Simulation summary

Rb2KHg3Bi2 (space group R-3m) by DFT (LDA) → density of states within about 0.2 eV of the Fermi level 0.773 states/eV per atom
calcium platinum silicide Ca<sub>2</sub>Pt<sub>6</sub>Si (space group C2/m, no. 12) by DFT-HSE06 → density of states within about 0.2 eV of the Fermi level 0.263 states/eV per atom
Cd-Pd-Ga-Al compound Cd<sub>4</sub>Pd<sub>2</sub>GaAl (space group P-6m2, no. 187), under biaxial strain of +2.4% in the (0001) plane by r²SCAN+rVV10 → density of states within about 0.2 eV of the Fermi level 0.240 states/eV per atom
Zr-Ti-Nb compound ZrTi<sub>2</sub>Nb<sub>6</sub> (space group C2/m, no. 12) by AM05 → density of states within about 0.2 eV of the Fermi level 1.625 states/eV per atom